Computed values

Within rVV10, Au<sub>2</sub>MnBa in P4/mmm is found to have a net spin moment of 1.03 μB/atom.

Within GGA-PBE, a B3 AlP(110) slab (7.7 Å thick layer) is found to have an electron affinity of 4.35 eV.

Within revPBE+D3(BJ), a LaSH(100) slab in P4/nmm (12.2 Å thick layer) is found to have an ionisation energy of 3.62 eV.

Within r²SCAN, Nb<sub>2</sub>TiN<sub>3</sub> in Cmcm is found to have an E<sub>f</sub> of -1.47 eV atom⁻¹.

Within PBE+D4, a NaCl-type NaBr(110) slab (8.5 Å thick layer) is found to have a specific surface energy of 0.33 J/m2. In the lab, NaBr (Fm-3m) shows a surface energy of 0.178 J/m² ((001) face, extrapolated to 0 K, cleavage or contact angle).

an alpha-cristobalite GeO<sub>2</sub>(100) slab (7.4 Å thick layer) was studied in GGA-PBE, where its ionisation energy equals 7.60 eV.

ZnCdSiS<sub>4</sub> in Imma was studied in GGA-PBE (remark: doubtful), where its average electronic part of the relative permittivity equals 7.821 and its static refractive index n(0) averaged over directions equals 2.797.

Within GGA-PBE, an IrWO<sub>4</sub>(100) slab in Cmmm (13.2 Å thick layer) is found to have a nearest-neighbor distance averaged over all atoms of 1.957 Å, a height difference between the highest and lowest nuclei in the film of 12.90 Å and a shortest nearest-neighbor distance of 1.832 Å.